Calculated properties

| formula | system | method | computed band gap [eV] |
|---|---|---|---|
| NiPtTa₄ | film, in (101) orientation,, about 8 Å thick, with Pd for the outermost Ni | HSE06 hybrid DFT | 0.00 |